{"compound": "alpha-N4Si3", "system": "K interstitial", "method": "DFT (r2SCAN)", "remark": "this charge state isn't settled", "Bader charge of the K atom (defect charge -1) [e]": 0.74}
{"compound": "Ge", "system": "K interstitial", "method": "DFT (r2SCAN)", "Bader charge of the K atom (defect charge +1) [e]": 0.57}
{"compound": "CuAu-ordered GaAlAs2", "space_group": "P-4m2", "system": "interstitial K, an ordered alloy", "method": "DFT (r2SCAN)", "Bader charge of the K atom (defect charge +1) [e]": 0.59}
{"compound": "sinoite (N2OSi2)", "system": "K atom occupying a Si lattice site", "method": "DFT (r2SCAN)", "Bader charge of the K atom (defect charge +2) [e]": 0.82, "Bader charge of the K atom (defect charge +1) [e]": 0.82, "Bader charge of the K atom (defect charge -1) [e]": 0.80, "Bader charge of the K atom (defect charge -2) [e]": 0.79, "Bader charge of the K atom (defect charge -3) [e]": 0.79}
{"compound": "GaAs (gallium arsenide)", "system": "K atom occupying a Ga lattice site", "method": "DFT (r2SCAN)", "Bader charge of the K atom (defect charge 0) [e]": 0.72, "Bader charge of the K atom (defect charge -1) [e]": 0.71, "Bader charge of the K atom (defect charge -2) [e]": 0.70}
{"compound": "ZrO2", "space_group": "Pca21", "system": "interstitial K", "method": "DFT (r2SCAN)", "Bader charge of the K atom (defect charge +1) [e]": 0.71}
{"compound": "C", "space_group": "Fd-3m", "system": "K on a lattice site", "method": "DFT (r2SCAN)", "Bader charge of the K atom (defect charge +1) [e]": 0.59, "Bader charge of the K atom (defect charge 0) [e]": 0.55, "Bader charge of the K atom (defect charge -1) [e]": 0.57, "Bader charge of the K atom (defect charge -2) [e]": 0.52}
{"compound": "2H-S2W", "space_group": "P6_3/mmc", "system": "K interstitial", "method": "r²SCAN+rVV10", "Bader charge of the K atom (defect charge +1) [e]": 0.75}